compound, method, remark, result
one Ti atom on free-standing pristine hexagonal bilayer SiO2, rev-vdW-DF2 on r2SCAN+rVV10 geometries, the same calculation in r2SCAN+rVV10 missed its lab check, "binding energy (at its deepest site, against the free atom, positive if bound) 0.31 eV; energy relative to the free atom (at the transition state for passing through) 0.19 eV"
"one Ru atom on suspended single-layer 1H-WSe₂ with two vertically aligned Se vacancies, one per face", rev-vdW-DF2 on r2SCAN+rVV10 geometries, the same calculation in r2SCAN+rVV10 missed its lab check, "binding energy (at its deepest site, against the free atom, positive if bound) 4.83 eV; energy relative to the free atom (at the transition state for passing through) -3.14 eV; energy relative to an adatom on the pristine sheet (at its deepest site) -2.33 eV; energy relative to an adatom on the pristine sheet (at the transition state for passing through) -0.63 eV"
one Hf atom on a free-standing graphene membrane from which one C atom has been removed, HSE06+rVV10 on r2SCAN+rVV10 geometries, the same calculation in r2SCAN+rVV10 missed its lab check, "binding energy (at its deepest site, against the free atom, positive if bound) 9.02 eV; energy relative to the free atom (at the transition state for passing through) -3.73 eV; energy relative to an adatom on the pristine sheet (at its deepest site) -7.40 eV; energy relative to an adatom on the pristine sheet (at the transition state for passing through) -2.10 eV"
"one Ir atom on suspended single-layer 1H-MoS₂ with two vertically aligned S vacancies, one per face", r2SCAN+rVV10, this method missed its lab check, "binding energy (at its deepest site, against the free atom, positive if bound) 5.33 eV; energy relative to the free atom (at the transition state for passing through) -3.53 eV; energy relative to bulk Ir (at its deepest site) 2.25 eV; energy relative to bulk Ir (at the transition state for passing through) 4.05 eV; energy relative to an adatom on the pristine sheet (at its deepest site) -2.13 eV; energy relative to an adatom on the pristine sheet (at the transition state for passing through) -0.33 eV"